Calculated properties

At the r2SCAN meta-GGA level, sulfur on a lattice site in Ge (germanium) (charge +2) shows a S displacement from the ideal lattice site of 0.00 angstrom.